First-principles data

Crystal  Symmetry  Method  Result
Hf₃CN₂  #71  r²SCAN  modulus of rigidity 190 GPa; Young's modulus (Y) 462 GPa; lateral contraction ratio ν 0.21; density 13.4 g/cm3; incompressibility K 269 GPa; universal elastic anisotropy (AU) 0.09
Y₂PoSe₂  #71  HSE  calculated smallest direct band-gap energy Eg,dir 2.33 eV; calculated band gap with SOC 1.52 eV; calculated smallest direct gap including spin–orbit coupling (SOC) 2.07 eV